{"formula": "Mn₂Y₃Ge₇", "sg": "P2/m", "case": "neutral Ge-site vacancy (V_Ge) (site 2 of 4), supercell size: 24 atoms, reference: pure elements", "xc": "HSE06", "remark": "doubtful: it includes the strain energy of another functional's geometry", "defect formation enthalpy ΔHf [eV]": -2.39}
{"formula": "CoMoVTi", "sg": "P4mm", "case": "(110) surface plane, d_slab = 4.3 Å", "xc": "LDA", "electronic density of states near the Fermi level (within about 0.2 eV) [states/eV per atom]": 1.218}
{"formula": "SnGe3O8", "sg": "P2/m", "xc": "AM05", "calculated maximum gap around the Fermi energy [eV]": 1.410, "calculated gap between the highest occupied and lowest unoccupied levels [eV]": 1.410}
{"formula": "MnSr₂S₂F₂", "sg": "P4̄m2", "xc": "LDA", "maximum local spin moment [μB]": 3.848}